{"formula": "CrB-type YGe (1 1 0) surface", "case": "7.9 Å film", "xc": "optB88-vdW", "remark": "doubtful: it includes the strain energy of another functional's geometry", "surface energy [J/m²]": 1.64}
{"formula": "Sr5SSe4", "sg": "I4/mmm", "case": "(100) surface, 8.7 Å film", "xc": "DFT-PBEsol", "ionization potential [eV]": 4.15}
{"formula": "LiMgBN2 (1 0 0) surface", "sg": "#119", "case": "3.8 Å film", "xc": "HSEsol", "calculated smallest direct gap [eV]": 3.841}
{"formula": "HfTaNb", "sg": "P3m1", "case": "(11-20) surface, 9.4 Å film", "xc": "r2SCAN+SOC", "work function [eV]": 4.60}
{"formula": "La4SbP2Se", "sg": "#10", "case": "O_i[0], 32-atom cell", "xc": "vdW-DF2", "density of states within about 0.4 eV of the Fermi level [states/eV per atom]": 0.233}
{"formula": "2H-WS2", "case": "Gd_W, 1 in 8", "xc": "r2SCAN+D3(BJ)", "substitution energy [eV]": 1.51}
{"formula": "SrPtIn", "case": "(001)-oriented film, about 14 Å thick (on the ordered crystal's own axes), with Cu for the outermost Pt", "xc": "DFT-PBEsol", "mean distance to the nearest neighbour [Å]": 2.764, "height between the outermost atoms [Å]": 12.66, "distance from a replaced site to the nearest atom of the rest of the film [Å]": 2.517}
{"formula": "Fe4RhPt", "sg": "P2/m", "xc": "DFT-r2SCAN", "density of states within about 0.4 eV of the Fermi level [states/eV per atom]": 0.657, "spin polarisation near the Fermi level [%]": -63.04, "largest spin moment on one atom [μB]": 3.070}